Crystal & Symmetry & System & Theory & Remark & Result & measured \\
\hline
CaF2 & Pnma & (010) surface, 5.5 Å film & DFT (PBE) & - & valence band maximum below the vacuum level 8.52 eV & CaF2 (Fm-3m): ionisation energy 11.96 eV (printed as work function, counted from valence band top) \\
Cs4I3Br & Im-3m & - & MS2 & - & formation energy from the elements -1.79 eV/atom & - \\
BaCa2NSb & P4/mmm & O substituting for N, 12.5% O & DFT (PBEsol) & - & theoretical gap between the highest occupied and lowest unoccupied levels 0.000 eV & - \\
Pt4SSe7 & Pm & sheet, 1 layer & r2SCAN meta-GGA & doubtful & valence band maximum below the vacuum level 5.96 eV & - \\
cubic LuH2 & - & yttrium incorporated on the lutetium sublattice (Y_Lu), 1 in 8 & PET-OMAD-S (machine-learned potential) & - & substitutional energy -0.47 eV & - \\
NaLiGeTeO6 & R3 & - & PBEsol+D3(BJ) & doubtful: it includes the strain energy of another functional's geometry & formation energy from the elements -1.71 eV/atom & - \\
Li2Ga & Cmcm & (010) surface plane, 9.4 Å film & SCAN & - & work function Φ 3.65 eV & - \\
BaAl4 & I4/mmm & (100) surface plane, 11.3 Å film & r2SCAN meta-GGA & - & surface energy per unit area 0.84 J/m2 & - \\
SnSiO4 & P-421m & neutral O vacancy (3-fold site), 24-atom cell & DFT-LDA & - & average outward breathing displacement of the defect's nearest neighbours -0.036 Å; largest displacement magnitude among host-lattice atoms 0.575 Å & - \\
HfGeSi4N8 & I-4 & neutral interstitial hydrogen (H_i), 28-atom cell, from the pure elements & SevenNet-0+D3(BJ) (machine-learned potential) & - & formation enthalpy 0.20 eV & - \\
ZrNbC2 & P4/mmm & Pb substituting for Zr, 1 in 8 & PET-OMat-S (machine-learned potential) & - & substitutional energy 8.08 eV & - \\
HfZrMo4 & F-43m & neutral molybdenum vacancy (V_Mo), 24-atom cell & LAK & - & electronic density of states near the Fermi level (within about 0.4 eV) 0.722 states/eV per atom & - \\